First-principles data

La5AgSn2 (I4/mmm), neutral La-on-Ag antisite, 32-atom cell; LDA; N(E) within ~0.4 eV of EF: 1.021 states/eV per atom
PbO (#19), (001) face, 13.0 Å thick layer; HISS; computed VBM–CBM gap: 3.08 eV; vs measured: bulk PbO (litharge (α, tetragonal), P4/nmm): band gap = 1.9 eV
V5RhPt4 (#123); PET-OMat-S (machine-learned potential); average volume per atom: 14.1 A^3/atom
CrSnS2 (#2); HSE06; N(E) within ~0.4 eV of EF: 0.203 states/eV per atom; maximum local spin moment: 2.777 μ_B
ZrNb5N6 (#155), neutral Nb-site vacancy (VNb) (site 2 of 2), supercell size: 48 atoms, reference: pure elements; vdW-DF3-opt1 (remark: doubtful: it includes the strain energy of another functional's geometry); formation enthalpy: 2.11 eV
Pd6Cu2Ge (#189), (10-10) face, 12.5 Å thick layer; WC; computed VBM–CBM gap: 0.00 eV
Pb3O4 (#14); rev-vdW-DF2; computed VBM–CBM gap: 1.96 eV; vs measured: Pb3O4 (P42/mbc): band gap = 2.1 eV (diffuse reflectance spectroscopy)
BaRhBiO6 (#149), (11-20) face, 5.4 Å thick layer; BEEF-vdW; maximum local spin moment: 0.000 μ_B
BaNiGe (#62), (010) face, 4.2 Å thick layer; vdW-DF2; IP: 2.98 eV
La2Rh3CuGa4 (#115); r2SCAN+SOC; N(E) within ~0.4 eV of EF: 0.662 states/eV per atom
1T-SiTe2 (P-3m1), Re substituting for Si, 25% Re; HSE06; N(E) within ~0.4 eV of EF: 0.535 states/eV per atom
Mg5Bi (P-62m), (10-10) surface, 14.4 Å film; HSE06 (remark: doubtful: it includes the strain energy of another functional's geometry); surface energy γ: 0.67 J/m²
MgNbCo2 (#123), (110) face, 6.4 Å thick layer; SevenNet-l3i5 (machine-learned potential); surface energy γ: 1.35 J/m²
K8CaSe9 (#1), dopants close together; r2SCAN (remark: doubtful); E(pair) − E(isolated defects): 0.005 eV
Mg2HgZn2Se5 (#119), (100) face, 4.1 Å thick layer; HSE06; mean distance to the closest neighbouring atom: 2.443 angstrom; z_max − z_min of the slab's atomic positions: 2.964 angstrom; shortest interatomic distance: 2.373 angstrom
Mg3HfPd4 (#123), neutral Mg-on-Pd antisite (MgPd) (next to 8 Mg and 6 Pd), supercell size: 32 atoms, reference: pure elements; LDA (remark: doubtful: it includes the strain energy of another functional's geometry); formation enthalpy: 1.07 eV
TiCrC2 (#194), N at the C position (NC), site fraction 1/16; vdW-DF3-opt1; N(E) within ~0.4 eV of EF: 0.275 states/eV per atom
TaFe2Al (#123), neutral Al-site vacancy (VAl), supercell size: 32 atoms, reference: pure elements; r2SCAN+rVV10; formation enthalpy: 5.15 eV
HfSnO4 (Cmmm), neutral H interstitial, 48-atom cell; r2SCAN+D3(BJ); computed widest band gap in the vicinity of the Fermi level: 3.129 eV; computed gap between the highest occupied and lowest unoccupied levels: 0.000 eV
Fe5Ge (#164); vdW-DF-cx; N(E) within ~0.2 eV of EF: 0.813 states/eV per atom; spin polarisation of the electronic states near the Fermi level: -20.95 %; maximum local spin moment: 2.358 μ_B
SiO2 (#58), N at the O position (NO) (site 1 of 3), doped with 6.25% nitrogen; DD-RSH-CAM; computed gap between the highest occupied and lowest unoccupied levels: 7.226 eV; net spin magnetisation per cell: 1 μ_B; maximum local spin moment: 0.642 μ_B
BaPd2Al (#166), Ga at the Al position (GaAl), site fraction 1/8; r2SCAN+rVV10; substitution energy E_sub: 0.09 eV
Ga3SeS2, Cd substituting for Ga (site 4 of 6) in a sheet, 1 in 18; r2SCAN; lattice parameter along the a axis: 3.698 angstrom; length of lattice vector b: 19.18 angstrom; thickness between the outermost atoms: 4.759 angstrom; average distance from the dopant site to its 4 nearest neighbors: 2.565 angstrom; relative change in area per atom: 1.805 %
SrNiCuSi (R3m), (11-20) surface, 8.1 Å film; PBEsol; N(E) within ~0.2 eV of EF: 0.619 states/eV per atom
MgCdZn2Te4 (#160), (11-20) face, 8.8 Å thick layer; r2SCAN; computed direct band gap: 2.317 eV
BC8 Si, neutral O at an interstitial site (O(i)), supercell size: 32 atoms, reference: pure elements; r2SCAN (remark: doubtful: it includes the strain energy of another functional's geometry); formation enthalpy: -3.15 eV
SrAg5 (#216), Zr at the Sr position (ZrSr), site fraction 1/4; r2SCAN-L; N(E) within ~0.4 eV of EF: 0.456 states/eV per atom
Pd3Sn2S2 (#199), neutral Sn-site vacancy (VSn), supercell of 28 atoms; MVS (remark: doubtful: the cells may differ in a second way, such as a distortion that only some of them made, so their differences needn't come from the stated change); N(E) within ~0.4 eV of EF: 0.322 states/eV per atom
CdHgSSe (#8); r2SCAN (remark: doubtful: the gap is so narrow that the bands may be inverted); harmonic average of the effective mass of holes over crystal directions: 0.105 m_0
LaZnGa3 (#11), (001) face, 22.8 Å thick layer; PBEsol; surface energy γ: 1.05 J/m²
Ti4CrCN4 (#166), neutral Ti-on-Cr antisite (TiCr), supercell size: 40 atoms, reference: pure elements; PBEsol; formation enthalpy: -2.55 eV
In5PAsSb3 (#44), neutral In-site vacancy (VIn) (site 3 of 5), supercell of 30 atoms; r2SCAN; avg. 1NN radial relaxation around the defect (+ outward, − inward): -0.454 angstrom; max. displacement of host atoms: 0.465 angstrom